Relaxed structures from a DFT study of a neutral Sb atom on Si's site in H-covered Si(001)-2×1

They can include metastable forms, forms that only their symmetry keeps from distorting, and reference structures, such as a clean host or a free molecule. Many lattices were held, and may come from another functional. Learned potentials proposed many of the starting structures, and made any amorphous part.

A slab (48 H, 1 Sb and 223 Si atoms, net moment 1 μB), relaxed in r2SCAN+rVV10 with the first 64 atoms held:
272
Lattice="15.3748 0 0 0 15.3748 0 0 0 32.5" pbc="T T F"
H 1.133 1.922 6
H 2.711 1.922 6
H 4.977 1.922 6
H 6.554 1.922 6
H 8.82 1.922 6
H 10.398 1.922 6
H 12.664 1.922 6
H 14.242 1.922 6
H 1.133 5.766 6
H 2.711 5.766 6
H 4.977 5.766 6
H 6.554 5.766 6
H 8.82 5.766 6
H 10.398 5.766 6
H 12.664 5.766 6
H 14.242 5.766 6
H 1.133 9.609 6
H 2.711 9.609 6
H 4.977 9.609 6
H 6.554 9.609 6
H 8.82 9.609 6
H 10.398 9.609 6
H 12.664 9.609 6
H 14.242 9.609 6
H 1.133 13.453 6
H 2.711 13.453 6
H 4.977 13.453 6
H 6.554 13.453 6
H 8.82 13.453 6
H 10.398 13.453 6
H 12.664 13.453 6
H 14.242 13.453 6
Si 0 1.922 6.968
Si 3.844 1.922 6.968
Si 7.687 1.922 6.968
Si 11.531 1.922 6.968
Si 0 5.766 6.968
Si 3.844 5.766 6.968
Si 7.687 5.766 6.968
Si 11.531 5.766 6.968
Si 0 9.609 6.968
Si 3.844 9.609 6.968
Si 7.687 9.609 6.968
Si 11.531 9.609 6.968
Si 0 13.453 6.968
Si 3.844 13.453 6.968
Si 7.687 13.453 6.968
Si 11.531 13.453 6.968
Si 0 0 8.327
Si 3.844 0 8.327
Si 7.687 0 8.327
Si 11.531 0 8.327
Si 0 3.844 8.327
Si 3.844 3.844 8.327
Si 7.687 3.844 8.327
Si 11.531 3.844 8.327
Si 0 7.687 8.327
Si 3.844 7.687 8.327
Si 7.687 7.687 8.327
Si 11.531 7.687 8.327
Si 0 11.531 8.327
Si 3.844 11.531 8.327
Si 7.687 11.531 8.327
Si 11.531 11.531 8.327
Si 1.922 0 9.68
Si 5.766 0 9.685
Si 9.609 0 9.679
Si 13.453 0 9.685
Si 1.922 3.844 9.679
Si 5.766 3.844 9.685
Si 9.609 3.844 9.679
Si 13.453 3.844 9.685
Si 1.922 7.688 9.68
Si 5.766 7.687 9.685
Si 9.609 7.688 9.68
Si 13.453 7.687 9.685
Si 1.922 11.531 9.679
Si 5.766 11.531 9.685
Si 9.609 11.531 9.68
Si 13.453 11.531 9.685
Si 1.922 1.922 11.034
Si 5.766 1.922 11.044
Si 9.61 1.922 11.034
Si 13.453 1.922 11.044
Si 1.922 5.766 11.034
Si 5.766 5.766 11.045
Si 9.61 5.766 11.034
Si 13.453 5.765 11.045
Si 1.922 9.61 11.034
Si 5.765 9.609 11.045
Si 9.609 9.609 11.034
Si 13.452 9.61 11.045
Si 1.922 13.453 11.034
Si 5.766 13.452 11.044
Si 9.609 13.453 11.034
Si 13.453 13.453 11.045
Si 0.006 1.924 12.395
Si 3.838 1.922 12.397
Si 7.694 1.922 12.396
Si 11.525 1.922 12.396
Si 0.007 5.767 12.396
Si 3.838 5.765 12.397
Si 7.694 5.766 12.397
Si 11.525 5.765 12.397
Si 0.006 9.61 12.396
Si 3.837 9.609 12.397
Si 7.694 9.61 12.397
Si 11.524 9.609 12.397
Si 0.006 13.454 12.396
Si 3.838 13.452 12.396
Si 7.694 13.453 12.396
Si 11.524 13.452 12.397
Si 0.01 0.002 13.751
Si 3.835 0 13.754
Si 7.699 0 13.753
Si 11.521 0 13.754
Si 0.011 3.845 13.754
Si 3.835 3.844 13.754
Si 7.699 3.844 13.754
Si 11.522 3.843 13.754
Si 0.011 7.689 13.753
Si 3.834 7.688 13.754
Si 7.699 7.688 13.754
Si 11.521 7.687 13.754
Si 0.01 11.532 13.753
Si 3.834 11.531 13.754
Si 7.698 11.531 13.754
Si 11.521 11.531 13.754
Si 1.923 0.001 15.128
Si 5.768 0 15.091
Si 9.61 0 15.133
Si 13.453 0.001 15.089
Si 1.923 3.844 15.133
Si 5.767 3.843 15.091
Si 9.609 3.843 15.134
Si 13.454 3.845 15.09
Si 1.922 7.689 15.133
Si 5.766 7.688 15.09
Si 9.61 7.686 15.133
Si 13.453 7.688 15.09
Si 1.921 11.533 15.133
Si 5.767 11.532 15.091
Si 9.609 11.531 15.135
Si 13.453 11.532 15.09
Si 5.767 1.922 16.44
Si 13.455 1.922 16.438
Si 5.766 5.766 16.439
Si 13.453 5.767 16.44
Si 5.765 9.609 16.439
Si 13.454 9.61 16.44
Si 5.767 13.453 16.441
Si 13.454 13.454 16.439
Si 1.923 1.92 16.497
Si 9.611 1.921 16.5
Si 1.922 5.767 16.5
Si 9.611 5.765 16.501
Si 1.923 9.611 16.5
Si 9.611 9.608 16.501
Si 1.922 13.456 16.497
Si 9.61 13.453 16.501
Si 3.877 1.919 17.823
Si 7.656 1.92 17.829
Si 11.567 1.921 17.825
Si 15.344 1.918 17.825
Si 3.876 5.767 17.826
Si 7.657 5.761 17.827
Si 11.563 5.767 17.829
Si 15.343 5.763 17.827
Si 3.877 9.612 17.826
Si 7.654 9.609 17.827
Si 11.565 9.61 17.828
Si 15.342 9.609 17.827
Si 3.873 13.46 17.823
Si 7.657 13.451 17.829
Si 11.564 13.456 17.826
Si 15.345 13.453 17.825
Si 3.888 0.002 19.186
Si 11.583 0.002 19.185
Si 3.883 3.842 19.178
Si 7.641 3.842 19.188
Si 11.584 3.842 19.181
Si 15.331 3.839 19.181
Si 3.885 7.69 19.184
Si 7.637 7.685 19.183
Si 11.579 7.688 19.188
Si 15.327 7.685 19.184
Si 3.882 11.539 19.177
Si 7.64 11.527 19.187
Si 11.583 11.534 19.182
Si 15.33 11.532 19.181
Si 7.64 15.373 19.189
Si 15.329 15.373 19.185
Si 1.922 0 20.448
Si 9.615 -0.001 20.442
Si 1.919 3.841 20.447
Si 9.614 3.833 20.443
Si 1.919 7.687 20.448
Si 9.605 7.686 20.446
Si 1.919 11.536 20.447
Si 9.612 11.54 20.445
Si 5.761 0.002 20.639
Si 13.454 0.001 20.639
Si 5.759 3.827 20.63
Si 13.459 3.832 20.631
Si 5.761 7.689 20.635
Si 13.451 7.688 20.64
Si 5.758 11.547 20.627
Si 13.457 11.538 20.632
Si 1.919 1.921 21.77
Si 9.615 1.917 21.772
Si 1.914 5.764 21.764
Si 9.627 5.761 21.758
Si 1.914 9.612 21.764
Si 9.621 9.612 21.764
Si 1.919 13.455 21.769
Si 9.614 13.457 21.768
Si 5.755 1.918 22.041
Si 13.459 1.918 22.036
Si 5.716 5.755 22.013
Si 13.47 5.754 22.022
Si 5.713 9.623 22.01
Si 13.467 9.617 22.024
Si 5.755 13.458 22.039
Si 13.458 13.454 22.037
Si 7.768 5.594 23.184
Si 7.758 9.783 23.189
Si 0.111 1.921 23.273
Si 3.725 1.917 23.274
Si 7.796 1.896 23.26
Si 11.428 1.908 23.268
Si 11.44 5.724 23.259
Si 0.113 5.762 23.272
Si 3.71 5.76 23.279
Si 0.111 9.616 23.273
Si 3.71 9.613 23.278
Si 11.438 9.642 23.262
Si 0.112 13.456 23.271
Si 3.725 13.455 23.273
Si 7.796 13.482 23.256
Si 11.424 13.459 23.266
Si 0.715 0.001 24.493
Si 8.412 -0.001 24.495
Si 0.712 3.841 24.494
Si 3.116 3.836 24.496
Si 8.418 3.779 24.506
Si 10.819 3.821 24.499
Si 0.709 7.689 24.487
Si 3.115 7.686 24.493
Si 11.027 7.679 24.482
Si 0.713 11.537 24.494
Si 3.117 11.538 24.496
Si 8.412 11.6 24.506
Si 10.814 11.55 24.499
Si 3.119 15.373 24.496
Si 10.814 15.37 24.495
Sb 8.397 7.684 24.562
H 0.177 0.001 25.886
H 7.867 -0.001 25.885
H 0.173 3.848 25.886
H 3.655 3.842 25.889
H 7.846 3.844 25.884
H 11.352 3.841 25.893
H 0.175 7.689 25.882
H 3.652 7.685 25.887
H 11.483 7.68 25.902
H 0.174 11.534 25.886
H 3.656 11.528 25.888
H 7.842 11.543 25.885
H 11.346 11.531 25.893
H 3.656 15.372 25.889
H 11.353 15.369 25.888
H 7.813 7.672 26.167

A slab (48 H, 1 Sb and 223 Si atoms, net moment 1 μB), relaxed in r2SCAN+rVV10 with the first 64 atoms held:
272
Lattice="15.3748 0 0 0 15.3748 0 0 0 32.5" pbc="T T F"
H 1.133 1.922 6
H 2.711 1.922 6
H 4.977 1.922 6
H 6.554 1.922 6
H 8.82 1.922 6
H 10.398 1.922 6
H 12.664 1.922 6
H 14.242 1.922 6
H 1.133 5.766 6
H 2.711 5.766 6
H 4.977 5.766 6
H 6.554 5.766 6
H 8.82 5.766 6
H 10.398 5.766 6
H 12.664 5.766 6
H 14.242 5.766 6
H 1.133 9.609 6
H 2.711 9.609 6
H 4.977 9.609 6
H 6.554 9.609 6
H 8.82 9.609 6
H 10.398 9.609 6
H 12.664 9.609 6
H 14.242 9.609 6
H 1.133 13.453 6
H 2.711 13.453 6
H 4.977 13.453 6
H 6.554 13.453 6
H 8.82 13.453 6
H 10.398 13.453 6
H 12.664 13.453 6
H 14.242 13.453 6
Si 0 1.922 6.968
Si 3.844 1.922 6.968
Si 7.687 1.922 6.968
Si 11.531 1.922 6.968
Si 0 5.766 6.968
Si 3.844 5.766 6.968
Si 7.687 5.766 6.968
Si 11.531 5.766 6.968
Si 0 9.609 6.968
Si 3.844 9.609 6.968
Si 7.687 9.609 6.968
Si 11.531 9.609 6.968
Si 0 13.453 6.968
Si 3.844 13.453 6.968
Si 7.687 13.453 6.968
Si 11.531 13.453 6.968
Si 0 0 8.327
Si 3.844 0 8.327
Si 7.687 0 8.327
Si 11.531 0 8.327
Si 0 3.844 8.327
Si 3.844 3.844 8.327
Si 7.687 3.844 8.327
Si 11.531 3.844 8.327
Si 0 7.687 8.327
Si 3.844 7.687 8.327
Si 7.687 7.687 8.327
Si 11.531 7.687 8.327
Si 0 11.531 8.327
Si 3.844 11.531 8.327
Si 7.687 11.531 8.327
Si 11.531 11.531 8.327
Si 1.922 -0.001 9.68
Si 5.766 -0.001 9.685
Si 9.609 0 9.679
Si 13.452 0.001 9.685
Si 1.922 3.843 9.68
Si 5.765 3.843 9.685
Si 9.609 3.844 9.679
Si 13.453 3.844 9.685
Si 1.922 7.687 9.68
Si 5.766 7.687 9.685
Si 9.609 7.687 9.679
Si 13.453 7.688 9.686
Si 1.922 11.531 9.68
Si 5.766 11.53 9.685
Si 9.609 11.531 9.679
Si 13.452 11.531 9.685
Si 1.922 1.921 11.034
Si 5.766 1.921 11.044
Si 9.609 1.922 11.034
Si 13.452 1.922 11.044
Si 1.922 5.765 11.033
Si 5.765 5.765 11.044
Si 9.609 5.765 11.033
Si 13.452 5.765 11.044
Si 1.922 9.609 11.034
Si 5.766 9.608 11.044
Si 9.609 9.609 11.033
Si 13.452 9.61 11.044
Si 1.921 13.452 11.035
Si 5.765 13.452 11.044
Si 9.608 13.453 11.033
Si 13.45 13.454 11.042
Si 0.006 1.921 12.396
Si 3.838 1.921 12.396
Si 7.694 1.922 12.396
Si 11.523 1.922 12.396
Si 0.006 5.765 12.395
Si 3.838 5.765 12.396
Si 7.693 5.765 12.396
Si 11.523 5.765 12.396
Si 0.006 9.609 12.396
Si 3.838 9.608 12.396
Si 7.694 9.609 12.396
Si 11.523 9.609 12.396
Si 0.002 13.453 12.392
Si 3.838 13.452 12.396
Si 7.693 13.453 12.396
Si 11.522 13.453 12.395
Si 3.835 -0.001 13.754
Si 7.697 0 13.754
Si 11.518 0 13.753
Si 0.008 3.843 13.753
Si 3.833 3.843 13.753
Si 7.696 3.844 13.753
Si 11.518 3.844 13.753
Si 0.008 7.687 13.753
Si 3.833 7.687 13.753
Si 7.696 7.687 13.753
Si 11.518 7.687 13.753
Si 0.006 11.533 13.75
Si 3.835 11.53 13.753
Si 7.697 11.53 13.754
Si 11.517 11.531 13.753
Si 0.007 15.373 13.751
Si 5.767 -0.001 15.092
Si 9.607 0 15.134
Si 13.449 0 15.088
Si 1.921 3.843 15.129
Si 5.764 3.843 15.09
Si 9.607 3.843 15.133
Si 13.45 3.844 15.089
Si 1.92 7.687 15.129
Si 5.764 7.687 15.09
Si 9.606 7.687 15.133
Si 13.45 7.686 15.089
Si 1.919 11.534 15.124
Si 5.766 11.53 15.092
Si 9.607 11.53 15.135
Si 13.449 11.529 15.088
Si 1.92 15.371 15.125
Si 5.765 1.922 16.441
Si 13.446 1.922 16.437
Si 5.761 5.765 16.438
Si 13.447 5.765 16.439
Si 5.764 9.607 16.441
Si 13.446 9.607 16.438
Si 5.769 13.452 16.442
Si 13.454 13.452 16.434
Si 1.915 1.917 16.487
Si 9.605 1.922 16.501
Si 1.919 5.765 16.496
Si 9.606 5.764 16.5
Si 1.914 9.614 16.486
Si 9.605 9.607 16.501
Si 1.929 13.452 16.494
Si 9.607 13.452 16.502
Si 3.866 1.914 17.815
Si 7.655 1.921 17.834
Si 11.557 1.925 17.83
Si 15.34 1.917 17.818
Si 3.873 5.765 17.826
Si 7.65 5.764 17.828
Si 11.558 5.764 17.83
Si 15.339 5.764 17.823
Si 3.863 9.62 17.812
Si 7.654 9.606 17.834
Si 11.556 9.605 17.831
Si 15.339 9.609 17.818
Si 3.883 13.453 17.83
Si 7.655 13.452 17.834
Si 11.565 13.452 17.822
Si 15.349 13.451 17.814
Si 3.899 0.002 19.187
Si 7.647 0.001 19.193
Si 11.585 -0.001 19.18
Si 3.871 3.833 19.17
Si 7.64 3.847 19.189
Si 11.568 3.847 19.193
Si 15.318 3.838 19.175
Si 3.87 7.701 19.166
Si 7.638 7.679 19.188
Si 11.566 7.682 19.194
Si 15.318 7.689 19.176
Si 3.899 11.53 19.186
Si 7.645 11.527 19.192
Si 11.584 11.531 19.18
Si 15.338 11.532 19.173
Si 15.338 15.369 19.172
Si 1.908 3.837 20.438
Si 1.909 7.692 20.437
Si 1.929 11.531 20.439
Si 9.62 11.529 20.445
Si 1.928 15.373 20.439
Si 9.621 15.373 20.446
Si 9.6 3.84 20.467
Si 9.597 7.685 20.469
Si 5.773 0.003 20.648
Si 5.744 3.815 20.608
Si 13.449 3.842 20.634
Si 5.742 7.716 20.606
Si 13.449 7.686 20.634
Si 5.77 11.53 20.646
Si 13.466 11.537 20.62
Si 13.468 15.364 20.619
Si 1.873 5.765 21.746
Si 1.928 1.918 21.76
Si 9.634 1.915 21.775
Si 9.653 5.762 21.799
Si 1.928 9.611 21.76
Si 9.63 9.612 21.774
Si 1.93 13.452 21.76
Si 9.623 13.45 21.765
Si 5.585 5.769 21.905
Si 13.475 1.907 22.01
Si 13.444 5.763 22.028
Si 13.473 9.62 22.011
Si 5.771 13.453 22.04
Si 13.467 13.451 22.021
Si 5.776 1.926 22.053
Si 5.77 9.606 22.05
Si 0.118 1.915 23.256
Si 3.732 1.92 23.268
Si 7.831 1.875 23.275
Si 11.461 1.896 23.254
Si 0.088 5.766 23.266
Si 3.658 5.764 23.251
Si 11.445 5.761 23.313
Si 0.118 9.614 23.255
Si 3.731 9.61 23.269
Si 11.457 9.629 23.253
Si 7.825 9.652 23.272
Si 11.441 13.449 23.257
Si 0.12 13.452 23.257
Si 3.736 13.451 23.266
Si 7.811 13.451 23.26
Sb 7.682 5.76 23.505
Si 0.7 3.84 24.479
Si 3.105 3.838 24.48
Si 10.932 3.793 24.518
Si 0.7 7.691 24.478
Si 3.105 7.689 24.479
Si 10.924 7.731 24.514
Si 0.719 11.532 24.479
Si 3.123 11.532 24.485
Si 10.834 11.536 24.482
Si 8.433 11.554 24.486
Si 8.439 15.345 24.487
Si 0.719 15.372 24.48
Si 3.124 15.372 24.484
Si 10.84 15.363 24.481
Si 8.565 7.922 24.65
Si 8.575 3.601 24.657
H 0.179 -0.001 25.871
H 3.659 -0.001 25.878
H 0.163 3.836 25.872
H 11.522 3.794 25.889
H 3.652 3.866 25.868
H 0.162 7.698 25.871
H 3.652 7.658 25.868
H 11.506 7.732 25.888
H 0.179 11.531 25.871
H 3.659 11.529 25.878
H 7.891 11.54 25.878
H 11.376 11.53 25.873
H 7.898 15.362 25.878
H 11.38 15.367 25.873
H 8.034 3.611 26.045
H 8.024 7.908 26.038

A slab (48 H, 1 Sb and 223 Si atoms, net moment 1 μB), relaxed in r2SCAN+rVV10 with the first 64 atoms held:
272
Lattice="15.3748 0 0 0 15.3748 0 0 0 32.5" pbc="T T F"
H 1.133 1.922 6
H 2.711 1.922 6
H 4.977 1.922 6
H 6.554 1.922 6
H 8.82 1.922 6
H 10.398 1.922 6
H 12.664 1.922 6
H 14.242 1.922 6
H 1.133 5.766 6
H 2.711 5.766 6
H 4.977 5.766 6
H 6.554 5.766 6
H 8.82 5.766 6
H 10.398 5.766 6
H 12.664 5.766 6
H 14.242 5.766 6
H 1.133 9.609 6
H 2.711 9.609 6
H 4.977 9.609 6
H 6.554 9.609 6
H 8.82 9.609 6
H 10.398 9.609 6
H 12.664 9.609 6
H 14.242 9.609 6
H 1.133 13.453 6
H 2.711 13.453 6
H 4.977 13.453 6
H 6.554 13.453 6
H 8.82 13.453 6
H 10.398 13.453 6
H 12.664 13.453 6
H 14.242 13.453 6
Si 0 1.922 6.968
Si 3.844 1.922 6.968
Si 7.687 1.922 6.968
Si 11.531 1.922 6.968
Si 0 5.766 6.968
Si 3.844 5.766 6.968
Si 7.687 5.766 6.968
Si 11.531 5.766 6.968
Si 0 9.609 6.968
Si 3.844 9.609 6.968
Si 7.687 9.609 6.968
Si 11.531 9.609 6.968
Si 0 13.453 6.968
Si 3.844 13.453 6.968
Si 7.687 13.453 6.968
Si 11.531 13.453 6.968
Si 0 0 8.327
Si 3.844 0 8.327
Si 7.687 0 8.327
Si 11.531 0 8.327
Si 0 3.844 8.327
Si 3.844 3.844 8.327
Si 7.687 3.844 8.327
Si 11.531 3.844 8.327
Si 0 7.687 8.327
Si 3.844 7.687 8.327
Si 7.687 7.687 8.327
Si 11.531 7.687 8.327
Si 0 11.531 8.327
Si 3.844 11.531 8.327
Si 7.687 11.531 8.327
Si 11.531 11.531 8.327
Si 1.922 0 9.68
Si 5.766 0 9.685
Si 9.609 0 9.68
Si 13.453 0.001 9.684
Si 1.922 3.843 9.68
Si 5.766 3.844 9.685
Si 9.609 3.843 9.68
Si 13.453 3.843 9.685
Si 1.922 7.688 9.68
Si 5.766 7.687 9.685
Si 9.609 7.688 9.68
Si 13.453 7.687 9.685
Si 1.922 11.531 9.68
Si 5.766 11.531 9.685
Si 9.609 11.531 9.68
Si 13.453 11.53 9.684
Si 1.922 1.922 11.035
Si 5.766 1.922 11.044
Si 9.61 1.922 11.034
Si 13.454 1.922 11.044
Si 1.922 5.766 11.034
Si 5.766 5.765 11.045
Si 9.61 5.765 11.034
Si 13.453 5.765 11.044
Si 1.922 9.61 11.035
Si 5.766 9.609 11.044
Si 9.61 9.609 11.035
Si 13.453 9.609 11.044
Si 1.922 13.453 11.034
Si 5.766 13.453 11.044
Si 9.61 13.453 11.034
Si 13.453 13.453 11.039
Si 0.007 1.922 12.397
Si 3.839 1.921 12.397
Si 7.694 1.922 12.397
Si 11.526 1.921 12.397
Si 0.006 5.766 12.397
Si 3.838 5.765 12.397
Si 7.694 5.766 12.397
Si 11.526 5.765 12.396
Si 0.006 9.61 12.397
Si 3.838 9.609 12.397
Si 7.693 9.61 12.397
Si 11.525 9.609 12.397
Si 0.004 13.454 12.393
Si 3.839 13.452 12.397
Si 7.694 13.453 12.397
Si 11.528 13.452 12.393
Si 3.836 -0.001 13.755
Si 7.698 0 13.754
Si 0.011 3.845 13.755
Si 3.835 3.844 13.755
Si 7.699 3.844 13.755
Si 11.523 3.844 13.754
Si 0.01 7.688 13.754
Si 3.834 7.687 13.754
Si 7.698 7.687 13.754
Si 11.522 7.687 13.755
Si 0.008 11.534 13.752
Si 3.835 11.531 13.755
Si 7.697 11.532 13.755
Si 11.524 11.533 13.753
Si 0.009 15.373 13.753
Si 11.524 15.372 13.752
Si 5.767 -0.001 15.094
Si 13.454 0 15.092
Si 1.923 3.844 15.132
Si 5.767 3.842 15.092
Si 9.611 3.843 15.132
Si 13.454 3.844 15.092
Si 1.923 7.688 15.131
Si 5.766 7.688 15.091
Si 9.611 7.688 15.131
Si 13.453 7.688 15.092
Si 1.92 11.536 15.128
Si 5.766 11.532 15.093
Si 9.612 11.535 15.128
Si 13.454 11.531 15.092
Si 1.921 15.37 15.128
Si 9.613 15.37 15.128
Si 5.767 1.922 16.444
Si 13.454 1.923 16.442
Si 5.767 5.765 16.44
Si 13.454 5.766 16.442
Si 5.766 9.608 16.443
Si 13.453 9.608 16.443
Si 5.767 13.453 16.446
Si 13.454 13.453 16.441
Si 1.916 1.917 16.492
Si 9.618 1.916 16.492
Si 1.922 5.767 16.499
Si 9.612 5.765 16.499
Si 1.915 9.615 16.492
Si 9.617 9.614 16.492
Si 1.925 13.453 16.5
Si 9.609 13.452 16.5
Si 3.869 1.91 17.821
Si 7.665 1.906 17.82
Si 11.565 1.922 17.83
Si 15.344 1.921 17.83
Si 3.877 5.768 17.827
Si 7.657 5.763 17.828
Si 11.562 5.768 17.831
Si 15.346 5.764 17.83
Si 3.867 9.625 17.819
Si 7.664 9.62 17.82
Si 11.564 9.611 17.83
Si 15.343 9.609 17.83
Si 7.658 13.45 17.836
Si 3.877 13.455 17.836
Si 11.561 13.455 17.827
Si 15.347 13.451 17.826
Si 3.892 0.002 19.197
Si 11.578 0 19.186
Si 3.86 3.835 19.169
Si 7.675 3.829 19.167
Si 11.58 3.846 19.189
Si 15.328 3.843 19.189
Si 3.859 7.701 19.167
Si 7.673 7.696 19.169
Si 11.58 7.689 19.19
Si 15.328 7.685 19.189
Si 3.89 11.533 19.196
Si 7.642 11.528 19.197
Si 11.576 11.534 19.186
Si 15.33 11.531 19.186
Si 7.644 15.371 19.197
Si 15.332 15.371 19.185
Si 5.77 3.68 20.542
Si 1.915 3.841 20.465
Si 9.618 3.84 20.465
Si 1.916 7.691 20.465
Si 9.619 7.69 20.466
Si 5.764 7.85 20.542
Si 1.919 11.534 20.454
Si 9.611 11.532 20.454
Si 1.922 15.372 20.454
Si 9.614 15.372 20.455
Si 13.455 3.841 20.641
Si 13.453 7.69 20.641
Si 13.454 11.537 20.631
Si 13.454 15.369 20.631
Si 5.766 11.541 20.651
Si 5.767 15.363 20.652
Si 1.917 1.917 21.781
Si 9.619 1.917 21.782
Si 1.881 5.766 21.784
Si 9.653 5.764 21.785
Si 1.915 9.614 21.781
Si 9.617 9.613 21.782
Si 1.92 13.453 21.776
Si 9.612 13.451 21.777
Si 13.455 1.911 22.022
Si 13.455 5.765 22.034
Si 13.453 9.62 22.022
Si 13.453 13.453 22.033
Si 5.769 1.886 22.075
Sb 5.768 5.765 22.098
Si 5.764 9.644 22.076
Si 5.766 13.452 22.055
Si 0.097 1.91 23.268
Si 3.719 1.916 23.29
Si 7.818 1.918 23.293
Si 11.44 1.905 23.269
Si 0.087 5.767 23.293
Si 11.449 5.764 23.293
Si 0.094 9.625 23.268
Si 3.715 9.612 23.292
Si 7.815 9.614 23.291
Si 11.437 9.621 23.269
Si 0.107 13.453 23.27
Si 3.728 13.452 23.278
Si 7.805 13.452 23.278
Si 11.425 13.45 23.27
Si 3.547 5.766 23.425
Si 7.989 5.764 23.427
Si 0.66 3.826 24.508
Si 10.88 3.822 24.508
Si 0.656 7.709 24.508
Si 10.876 7.705 24.508
Si 0.706 11.538 24.495
Si 3.11 11.539 24.503
Si 8.419 11.539 24.503
Si 10.823 11.535 24.496
Si 0.708 15.37 24.495
Si 3.113 15.365 24.501
Si 8.421 15.365 24.502
Si 10.825 15.366 24.495
Si 3.059 3.786 24.567
Si 8.481 3.787 24.57
Si 3.054 7.743 24.569
Si 8.477 7.744 24.568
H 0.169 -0.001 25.887
H 0.099 3.825 25.891
H 11.442 3.82 25.891
H 0.094 7.711 25.891
H 11.437 7.706 25.892
H 0.166 11.536 25.887
H 3.646 11.533 25.896
H 7.882 11.535 25.897
H 11.362 11.53 25.888
H 3.649 15.37 25.895
H 7.886 15.37 25.896
H 11.365 15.367 25.887
H 3.593 3.788 25.96
H 7.946 3.789 25.963
H 3.589 7.741 25.962
H 7.943 7.742 25.961
